DFT results

crystal & space group & case & theory & remark & result \\
\hline
tetragonal IrTiCa & P4/nmm & - & DFT (r2SCAN) & - & formation energy -0.6 eV atom⁻¹ \\
trigonal Cd2BeTe3 & P3m1 & under biaxial strain of +1.2% in the (0001) plane & hybrid DFT (HSE06) & - & calculated lowest direct bandgap 1.924 eV \\
AuF & I41/amd & - & DFT (PBEsol) & without LO-TO splitting & highest-frequency Γ mode without LO–TO splitting 440 1/cm \\
orthorhombic Al2GaMgSr & Imm2 & - & DFT (r2SCAN) & - & electron-phonon interaction constant lambda 0.230; mean free path le of conduction electrons at 300 K 17.27 nm \\